Computed values

Crystal  Symmetry  Case  Theory  Remark  WF [eV]
(0001) MnFe3 surface  #194  7.8 Å thick film  GGA-PBEsol  doubtful  5.24
Ni5GeAs2  -  (001) film, with a thickness of about 11 Å, orientation given in the ordered crystal's own axes  OFR2  -  4.91
MnNi2Zn  I4/mmm  (100) surface, 5.6 Å film  WC  -  4.31
IrSnSe4  #12  sheet, 4-layer  r²SCAN+D3(BJ)-ATM  -  5.95
(100) Sc4CNO2 surface  #139  6.7 Å thick film  r²SCAN  -  2.24
(001) CaPd4Ge2 surface  #136  9.6 Å thick film  HSE  -  3.96
(001) NiAu2 surface  #12  6.7 Å thick film  HSE  doubtful  4.66
(110) Ru3Ir2NiAl2 surface  #123  9.6 Å thick film  HISS  -  5.18